Simulation summary

Ca7Mn8O48Si17 (P1), (010)-oriented surface
functional: r2SCAN+U
surface energy: 0.97 J/m²